Computed values

Al2ZnZr in P4/mmm by r²SCAN → length of lattice vector a 4.077 Å, lattice parameter c 4.020 Å, mass density 5.232 g cm⁻³, average nearest-neighbor distance 2.863 Å
Co4HfNbSi4 in Cmmm by PET-OMat-S (machine-learned potential) → atomic volume 13.1 Å³/atom
Ge3Mo2Si5W2 in I4mm by r²SCAN → mass density 9.071 g cm⁻³, average nearest-neighbor distance 2.606 Å, length of lattice vector a 4.597 Å, lattice parameter c 15.90 Å, Ge–neighbour distance averaged over the 10 closest atoms 2.663 Å, Si–neighbour distance averaged over the 10 closest atoms 2.651 Å
Mo3S3Se2Te in Cm, ε_biax = +1.5% in the (001) plane, all other strains zero by SCAN0 → theoretical smallest valence-to-conduction band gap at the same k-point 2.529 eV
AgTe2Y in P212121 by HISS → atomic volume 30.2 Å³/atom
V4AlSnC2 in P-6m2 by GGA-PBEsol → second-order elastic constant C33 308.3 GPa, second-order elastic constant C44 130.2 GPa, Poisson's ratio νH in the Hill approximation 0.229, longitudinal sound velocity vl (polycrystalline) 7.316 km s⁻¹, isotropic aggregate VS 4.340 km s⁻¹, ΘD (elastic) 618.7 K
Co3IrLa2Ti4 in Amm2 by GGA-PBEsol → atomic volume 17.7 Å³/atom
NaCaMgInBr6 in R3 by MACE-MPA-0 (machine-learned potential) → atomic volume 32.0 Å³/atom
Ag2SnSb in R3m by r²SCAN → D(E) averaged from about 0.2 eV below to about 0.2 eV above EF 0.386 states/eV per atom, average Fermi velocity 8.574 10⁵ m/s, unscreened plasma energy averaged over polarisation directions 5.901 eV, intraband plasma energy for polarisation parallel to the basal plane 5.528 eV, bare c-axis plasma frequency ωp,c 6.585 eV, direction-averaged ρλ 13.28 10⁻¹⁶ Ω m²
Na2In2SeTe3 in C2 by GGA-PBEsol → average electron effective mass 0.19 m_0
AgGaTe2 in R3m, at the lattice parameters of AgInTe2 by HSE → theoretical Eg 0.00 eV; vs measured: unstrained AgGaTe2 (chalcopyrite, I-42d): band gap = 1.32 eV (direct)
InPO4 in Cmcm, on the lattice of BiPO4 by GGA-PBEsol → theoretical smallest valence-to-conduction band gap at the same k-point 1.280 eV